DFT results

Rh, (001)-cut slab, thickness: approx. 12 Å by DFT-PBE -> electronic density of states near the Fermi level (within about 0.2 eV) 1.530 states/eV per atom
TaSnTe4 in P2/m, sheet, 1 layer by vdW-DF-cx (remark: doubtful) -> electronic density of states near the Fermi level (within about 0.2 eV) 0.294 states/eV per atom
Co2Cu intermetallic in No. 12, (100) slab, film thickness 9.0 Å by DFT (LDA) -> electronic density of states near the Fermi level (within about 0.2 eV) 0.992 states/eV per atom, spin polarization near E_F -60.97 %, maximum local spin moment 1.606 μB
costibite (CoSbS), (010) slab, film thickness 9.6 Å by DFT (r2SCAN) (remark: doubtful) -> electronic density of states near the Fermi level (within about 0.2 eV) 0.243 states/eV per atom
TiSSe in P3m1, sheet, 3 layers by PBE+D3(BJ) -> electronic density of states near the Fermi level (within about 0.2 eV) 0.240 states/eV per atom
HfSeTe in P3m1, sheet, 2 layers by optB88-vdW -> electronic density of states near the Fermi level (within about 0.2 eV) 0.191 states/eV per atom
NiTi2 intermetallic, (111)-cut slab, thickness ~10 Å, Mo replacing the outermost Ti atoms by WC -> electronic density of states near the Fermi level (within about 0.2 eV) 1.466 states/eV per atom
TiHfSe2Te2 in No. 6, two-dimensional (2D) nanosheet, 2-layer by DFT (LDA) -> electronic density of states near the Fermi level (within about 0.2 eV) 0.335 states/eV per atom
Ag, (001)-cut slab, thickness: approx. 12 Å by DFT (r2SCAN) -> electronic density of states near the Fermi level (within about 0.2 eV) 0.234 states/eV per atom
MnFe in P4/mmm, (101) surface, 7.9 Å film by WC (remark: doubtful) -> electronic density of states near the Fermi level (within about 0.2 eV) 1.358 states/eV per atom
alpha′-InAg3 by DFT-PBE -> electronic density of states near the Fermi level (within about 0.2 eV) 0.288 states/eV per atom, average v_F 12.51 10⁵ m/s
LuB2, (11-20) film, about 10 Å thick by DFT (LDA) -> electronic density of states near the Fermi level (within about 0.2 eV) 0.411 states/eV per atom
2H-TaS2, two-dimensional (2D) nanosheet, 2-layer by r2SCAN+D3(BJ)-ATM -> electronic density of states near the Fermi level (within about 0.2 eV) 0.727 states/eV per atom
WGe2 in I4/mmm, (001) surface, 8.2 Å film by DFT-PBEsol -> electronic density of states near the Fermi level (within about 0.2 eV) 0.646 states/eV per atom
InC in P63/mmc, (0001) surface, 7.5 Å film by revPBE+D3(BJ) (remark: doubtful) -> electronic density of states near the Fermi level (within about 0.2 eV) 0.772 states/eV per atom
W in Im-3m by DFT (r2SCAN) -> electronic density of states near the Fermi level (within about 0.2 eV) 0.386 states/eV per atom, average v_F 8.347 10⁵ m/s